rev-vdW-DF2 gives the band of the Ge-Cl stretch of Cl bonded to Ge (one mode per cell) at the reacting site after the step SiH3Cl(g) → SiH3* + Cl* (at the two atoms of one dimer (bare Ge and bare Ge)) on Si(001)-(2×1) slab with the remaining surface sites passivated by hydrogen (2.4 nm² cell) (remark: not checked against measurements; the product may have lower forms) an out-of-plane IR intensity per cell of 11 km/mol.
r²SCAN+rVV10 gives the band of the torsion of OH bonded to Si (mixed with the bend of OH bonded to two Hf; one mode per cell) at the reacting site after the step Hf-O-H* + HfCl4 → Hf-O-HfCl3* + HCl (earlier: HfCl4 binds at O-H and loses Cl as HCl, then H2O replaces the grafted group's Cl with OH, releasing HCl (three times)) on low-cristobalite SiO2(101) (single-silanol coverage: 4.9 nm⁻²) (1.6 nm² cell) (remark: not checked against measurements; the product may have lower forms; less sure, as it couples to atoms that were held) an out-of-plane IR intensity per cell of 0.7 km/mol.